Simulation summary

- S substituting for one Rh atom in the outermost plane of stepped Rh(211): BEEF-vdW on rescaled rev-vdW-DF2 geometries (remark: the same calculation in rev-vdW-DF2 missed its lab check on pure metals; reference state: run without spin, though it may be magnetic) energy change on moving the impurity to this site from an equivalent site 4.5 Å below the surface -2.79 eV
- O vacancy–N complex near the amorphous Al2O3/bixbyite In2O3(001) interface, distance to interface 1: 4.7 Å, bixbyite In2O3 side: HSE (remark: one site in one model; this method missed its lab check) isotropic HFCC (14N) of the atom with the largest spin population, charge state 0 22.9 MHz
- the gas-phase reaction Mg(vinyl)2 → MgH(vinyl) + C2H2: transition-state theory on r2SCAN-D4//PBE0-D3(BJ) (remark: not checked against measurements) lg(k∞/s⁻¹) at T = 200 °C -6.9, lg(k∞/s⁻¹) at T = 300 °C -3.4, lg(k∞/s⁻¹) at T = 400 °C -0.9
- gaseous AsCl2(OtBu), name: (tert-butoxy)dichloroarsine: binary-encounter-Bethe (BEB) theory on Hartree-Fock orbitals with an ωB97M-V threshold (remark: not checked against measurements) ⟨σ_ion v⟩ for Maxwellian electrons at kT_e = 2 eV 2.8e-16 m³/s, ⟨σ_ion v⟩ for Maxwellian electrons at kT_e = 3 eV 2.9e-15 m³/s, ⟨σ_ion v⟩ for Maxwellian electrons at kT_e = 5 eV 2.2e-14 m³/s, ⟨σ_ion v⟩ for Maxwellian electrons at kT_e = 10 eV 1.3e-13 m³/s
- an intermediate of the gas-phase ligand exchange MoO2Br2 + AlCl3 → MoO2BrCl + AlBrCl2, singlet, with both the old and the new bonds: PW6B95-D3(BJ)//ωB97X-D3(BJ) (remark: not checked against measurements) enthalpy at 298 K with respect to the infinitely separated reactants -47.7 kJ mol⁻¹
- process PbCl(g) + e⁻ → Pb(g) + Cl⁺(g) + 2e⁻: r2SCAN-D4//ωB97X-D3(BJ) (remark: not checked against measurements; an atom's spin-orbit lowering may be too small) 0 K thermochemical threshold energy 16.39 eV
- anatase (TiO2), C hopping between interstitial positions, path: the lowest for long-range travel, charge +4: GGA-PBEsol (remark: not checked against measurements) minimum eigenvalue of ΔPij = Pij(saddle) − ⟨Pij(ground state)⟩, averaged over orientations, P being the elastic dipole tensor (positive for expansion) 0.5 eV, intermediate principal component of the activation elastic dipole, saddle point minus orientation-averaged ground state (positive if it expands the crystal) 2.8 eV, highest principal value of the activation elastic dipole tensor (saddle point minus orientation-averaged ground state, positive for expansion) 4.4 eV
- Al adatom on Al/Ni-terminated D513 Ni2Al3(01-11), without reconstruction, thermodynamically most stable termination: r2SCAN + transition-state theory with r2SCAN vibrations (remark: this method missed its lab check on pure metals' adatoms; this ideal face wouldn't be stable in equilibrium) log10 D_defect (cm²/s) at 300 °C, ⊥ [100] -7.7, log10 of the surface-layer thickness–diffusivity product for mass transport (δD, cm^3 s^-1), 100 °C, across [100], at exact stoichiometry -22.5, log10 of the surface-layer thickness–diffusivity product for mass transport (δD, cm^3 s^-1), 300 °C, across [100], at exact stoichiometry -17.9, log10 of the surface-layer thickness–diffusivity product for mass transport (δD, cm^3 s^-1), 400 °C, across [100], at exact stoichiometry -16.7
- [1-210]-tilt symmetric grain boundary on (50-52) in hcp-Ru: LAK + Landauer transport (remark: the same calculation in r2SCAN missed its lab check) specific resistance (resistance × area) 0.766 fΩ m², average electron reflection coefficient 53.1 %, Landauer conductance per unit area 0.6932 ×10¹⁵ S/m²
- gaseous TiPhCl2, name: dichloro(phenyl)titanium: ωB97M-V//ωB97X-D3(BJ) (remark: not checked against measurements) electron affinity E(optimized neutral) − E(optimized anion) 1.87 eV
- CH3NC* ⟶ CH2NC* + H* at the Ni-terminated (100) facet of δ-phase Ni2Si (lattice constants b < a < c): rev-vdW-DF2 TS C···H distance (bond cleavage) 1.61 Å, TS imaginary mode frequency with a frozen slab (absolute value) 905 cm⁻¹, transition-state net Bader charge of the adsorbate -0.29 e, zero-point energy correction to the forward activation energy -0.16 eV
- a shorted capacitor of wurtzite Al0.86Sc0.14N (0001) between Mo(111) electrodes, 8 cation planes thick, ordered alloy with zigzag chains of the rarer cation, bcc Mo strained to fit the film, abrupt single-domain model, planes counted from the interface that the polarization points away from: r2SCAN+rVV10 (remark: not checked against measurements; the electrode is strained by up to 5.8%) mean QTAIM charge of the cations in cation plane 1 2.30 e, mean QTAIM charge of the cations in cation plane 2 2.32 e, mean QTAIM charge of the cations in cation plane 3 2.32 e, mean QTAIM charge of the cations in cation plane 4 2.32 e, mean QTAIM charge of the cations in cation plane 5 2.32 e, mean QTAIM charge of the cations in cation plane 6 2.32 e
- Mg on Ga's site in free-standing monolayer GaS: HSE (remark: such values missed their lab check) ε(0/1+) − Ev 0.86 eV, Ec − ε(0/1+) 2.38 eV, (+1/0) charge transition level relative to the vacuum level -5.92 eV, ε(1-/0) − Ev 1.40 eV, Ec − ε(1-/0) 1.83 eV, (0/-1) charge transition level relative to the vacuum level -5.37 eV
- amorphous Si36N22C28H54 (SiCN:H, [H] = 39 at.%), reaction Si-CH3 + HBr → Si-Br + CH4 of one molecule with one Si-CH3 bond, at one 1.87 Å bond picked for a low product, with the attacked Si bonded to 2 N and 2 C, and the leaving C to 3 H and 1 Si at angles of 110°, 111° and 113° to the bond, before the molecule comes: r2SCAN+rVV10 (remark: the glass is a bond-switching model) atoms-in-molecules (AIM) charge on the Si undergoing attack 2.95 e, Bader charge q(C) of the leaving atom -0.74 e
- an O vacancy holding one H in amorphous In-Ga-Zn oxide (In:Ga:Zn = 10:1:1): r²SCAN (remark: a learned potential made the glass; not checked against measurements; the RPA puts such levels lower in energy; leaves out sites that trap nothing; some of its traps are shallow in r2SCAN, and may ionise in a larger cell) transition energy E(+1/-1), standard deviation over sites 0.33 eV, σ of ε(+1/-1) over sites, after any downhill hop at each charge 0.29 eV
- amorphous InGaZnO4, O atom (bonded to 1 Ga and 2 Zn at 1.87 to 2.05 Å), defect-free, quenched sample 4: r²SCAN (remark: such values missed their lab check; a learned potential made the glass) ¹⁷O NMR quadrupolar coupling parameter C_Q 3.28 MHz, ηQ 0.62